Calculated properties

gas-phase ligand exchange between MoH₃Cl and SiH₄ to form MoH₄ and SiH₃Cl by transition-state theory with Eckart tunneling on ωB97M-V//ωB97X-D3(BJ) (remark: not checked against measurements) -> log10 P_rxn (per collision, T = 100 °C, high-pressure limit) -13.4, log10 P_rxn (per collision, T = 200 °C, high-pressure limit) -11.2, log10 P_rxn (per collision, T = 300 °C, high-pressure limit) -9.8, log10 P_rxn (per collision, T = 400 °C, high-pressure limit) -8.8
the gas-phase protolysis InCp + CH3OH → In(CH3O) + CpH by transition-state theory with Eckart tunneling on ωB97M-V//ωB97X-D3(BJ) (remark: this method missed its lab check on rates) -> log10 P_rxn (per collision, T = 100 °C, high-pressure limit) -13.1, log10 P_rxn (per collision, T = 200 °C, high-pressure limit) -11.3, log10 P_rxn (per collision, T = 300 °C, high-pressure limit) -10.0, log10 P_rxn (per collision, T = 400 °C, high-pressure limit) -9.1
gas-phase proton-transfer reaction RuF₅ + HCOOH → Ru(HCOO)F₄ + HF by transition-state theory with Eckart tunneling on ωB97M-V//ωB97X-D3(BJ) (remark: this method missed its lab check on rates; overstated, as the saddle lies below the reactants) -> log10 P_rxn (per collision, T = 100 °C, high-pressure limit) 0.0, log10 P_rxn (per collision, T = 200 °C, high-pressure limit) -0.1, log10 P_rxn (per collision, T = 300 °C, high-pressure limit) -0.6, log10 P_rxn (per collision, T = 400 °C, high-pressure limit) -1.2
gas-phase ligand exchange between BHCl₂ and SiH₄ to form BH₂Cl and SiH₃Cl by transition-state theory with Eckart tunneling on ωB97M-V//ωB97X-D3(BJ) (remark: not checked against measurements) -> log10 P_rxn (per collision, T = 100 °C, high-pressure limit) -15.9, log10 P_rxn (per collision, T = 200 °C, high-pressure limit) -13.4, log10 P_rxn (per collision, T = 300 °C, high-pressure limit) -11.7, log10 P_rxn (per collision, T = 400 °C, high-pressure limit) -10.5
gas-phase protolysis Pt(MeCp)(CH3)I2 + HI → Pt(MeCp)I3 + CH4 by transition-state theory with Eckart tunneling on ωB97M-V//ωB97X-D3(BJ) (remark: this method missed its lab check on rates) -> log10 P_rxn (per collision, T = 100 °C, high-pressure limit) -23.7, log10 P_rxn (per collision, T = 200 °C, high-pressure limit) -19.7, log10 P_rxn (per collision, T = 300 °C, high-pressure limit) -17.0, log10 P_rxn (per collision, T = 400 °C, high-pressure limit) -15.2
gas-phase ligand exchange Ta(N(CH3)2)5 + AlH(CH3)2 → TaH(N(CH3)2)4 + Al(N(CH3)2)(CH3)2 by transition-state theory with Eckart tunneling on ωB97M-V//ωB97X-D3(BJ) (remark: not checked against measurements; in ωB97M-V at 300 °C it's limited by collisions, so only an upper bound; overstated, as the saddle lies below the reactants) -> log10 P_rxn (per collision, T = 100 °C, high-pressure limit) 0.0, log10 P_rxn (per collision, T = 200 °C, high-pressure limit) 0.0, log10 P_rxn (per collision, T = 300 °C, high-pressure limit) 0.0, log10 P_rxn (per collision, T = 400 °C, high-pressure limit) 0.0
vapor-phase exchange reaction of RhCl₃ with SiH₃N(CH₃)₂ yielding Rh(N(CH₃)₂)Cl₂ and SiH₃Cl by transition-state theory with Eckart tunneling on ωB97M-V//ωB97X-D3(BJ) (remark: not checked against measurements; in ωB97M-V at 300 °C it's limited by collisions, so only an upper bound; a ground state's spin is unsure; part of the path wasn't followed, so the barrier may be higher; needs a change of spin, so may be far slower; overstated, as the saddle lies below the reactants) -> log10 of the fraction of collisions leading to reaction at 100 °C (singlet path, high-pressure limit) 0.0, log10 of the fraction of collisions leading to reaction at 200 °C (singlet path, high-pressure limit) 0.0, log10 of the fraction of collisions leading to reaction at 300 °C (singlet path, high-pressure limit) 0.0, log10 of the fraction of collisions leading to reaction at 400 °C (singlet path, high-pressure limit) 0.0
the gas-phase abstraction PtCl2(CO)2 + GeH3 → PtCl(CO)2 + GeH3Cl by transition-state theory with Eckart tunneling on ωB97M-V//ωB97X-D3(BJ) (remark: not checked against measurements; overstated, as the saddle lies below the reactants; strong spin-orbit coupling is left out) -> log10 P_rxn (per collision, T = 100 °C, high-pressure limit) -0.7, log10 P_rxn (per collision, T = 200 °C, high-pressure limit) -1.4, log10 P_rxn (per collision, T = 300 °C, high-pressure limit) -1.8, log10 P_rxn (per collision, T = 400 °C, high-pressure limit) -2.2
gas-phase abstraction Ru(PhEt)(chd) + F → Ru(cyclo[C(CH2CH2)CHCHCHCHCH])(chd) + HF, PhEt: ethylbenzene, chd: 1,3-cyclohexadiene by transition-state theory with Eckart tunneling on ωB97M-V//ωB97X-D3(BJ) (remark: not checked against measurements; in ωB97M-V at 300 °C it's limited by collisions, so only an upper bound; overstated, as the saddle lies below the reactants) -> log10 P_rxn (per collision, T = 100 °C, high-pressure limit) 0.0, log10 P_rxn (per collision, T = 200 °C, high-pressure limit) 0.0, log10 P_rxn (per collision, T = 300 °C, high-pressure limit) 0.0, log10 P_rxn (per collision, T = 400 °C, high-pressure limit) 0.0
protonolysis channel of the gas-phase Rh(CH₂CHCH₂)(CO)₂ + CH₃C(O)OH reaction leading to Rh(CH₃C(O)O)(CO)₂ + CH₃CHCH₂ by transition-state theory with Eckart tunneling on ωB97M-V//ωB97X-D3(BJ) (remark: this method missed its lab check on rates; part of the path wasn't followed, so the barrier may be higher) -> log10 P_rxn (per collision, T = 100 °C, high-pressure limit) -14.8, log10 P_rxn (per collision, T = 200 °C, high-pressure limit) -13.1, log10 P_rxn (per collision, T = 300 °C, high-pressure limit) -11.9, log10 P_rxn (per collision, T = 400 °C, high-pressure limit) -11.0
gas-phase reaction W((CH₃)₃CN)2(N(CH₃)₂)2 + CH₃OH ⟶ W((CH₃)₃CNH)((CH₃)₃CN)(N(CH₃)₂)2(CH₃O), an addition by transition-state theory with Eckart tunneling on ωB97M-V//ωB97X-D3(BJ) (remark: not checked against measurements; may be far slower at low pressure) -> log10 P_rxn (per collision, T = 100 °C, high-pressure limit) -10.7, log10 P_rxn (per collision, T = 200 °C, high-pressure limit) -9.9, log10 P_rxn (per collision, T = 300 °C, high-pressure limit) -9.3, log10 P_rxn (per collision, T = 400 °C, high-pressure limit) -8.8